compound & symmetry & method & volume [A^3/atom] \\
\hline
LiLuTi2O6 & R3 & r²SCAN & 11.1 \\
monoclinic NaMg$_{2}$Si$_{4}$As$_{7}$ & P2$_{1}$ & LDA & 22.8 \\